Crystal	Space group	Case	Theory	Result
Hf6NO	R-3, #148	neutral nitrogen vacancy (V_{N}), supercell size: 32 atoms	OFR2	density of states within about 0.4 eV of the Fermi level 0.515 states/eV per atom
CsRbIn2O2	P1, #1	-	HSE06	calculated band gap 1.32 eV
FeAgO4	I4_1/a, #88	-	PBEsol	density of states within about 0.4 eV of the Fermi level 0.489 states/eV per atom
TiNb2N3	P-6m2, #187	(11-20)-oriented surface, 8.7 Å thick film	r2SCAN	surface energy 2.93 J/m2